Calculated properties

crystal	space group	method	formation energy per atom [eV atom⁻¹]	observed
BaAg2F8	I-4, no. 82	r2SCAN meta-GGA	-2.1	-
CuMoO4	P-1	r2SCAN+U	-1.5	formation enthalpy -225 kcal/mol (298 K)
Tl2ZrI4Cl2	C2/m, no. 12	r2SCAN+rVV10	-1.2	-
C12H32CuF2N4O4	P-1, no. 2	r2SCAN+rVV10	-0.5	-
Zr4AuN2	Cmcm, no. 63	r2SCAN meta-GGA	-1.3	-
C18H20N8O2Pt	P-1, no. 2	r2SCAN+rVV10	-0.1	-
BaBi7Ti6O24	P1	r2SCAN meta-GGA	-2.4	-
AgAl7	P-1, no. 2	r2SCAN meta-GGA	0.0	-
HfTi2PtN	P4/mmm	r2SCAN meta-GGA	-1.3	-
Mo2Ir3B5	Imm2, no. 44	r2SCAN meta-GGA	-0.4	-
Ba2InSbTe5	Cmc2_1, no. 36	r2SCAN+rVV10	-1.1	-
CsSc5S8	C2/m, no. 12	r2SCAN meta-GGA	-2.2	-
La2TaVN5	P2_1, no. 4	r2SCAN meta-GGA	-1.5	-
PdPt2Zn8	Immm, no. 71	r2SCAN meta-GGA	-0.4	-
Rb4PoO4	P-1, no. 2	r2SCAN meta-GGA	-1.4	-
C8H6Cl4CuN4	P2_1/c, no. 14	r2SCAN+rVV10	-0.1	-
Y10Ga3Sb3	P-62m, no. 189	r2SCAN meta-GGA	-0.9	-
Nb3Mo4	R-3, no. 148	r2SCAN meta-GGA	-0.1	-
In2TaBr8	P-1, no. 2	r2SCAN+rVV10	-0.9	-
W	Pm-3n	r2SCAN meta-GGA	0.1	-
RhPSe	Pbca	r2SCAN meta-GGA	-0.8	-
ordered Ba2.5Sr1.5Pt	Ibam, no. 72	r2SCAN meta-GGA	-0.4	-
BaMn2CmO6	P4/mmm	r2SCAN+U	-2.7	-
Cu3O2Cl2	P-1, no. 2	r2SCAN+rVV10	-0.7	-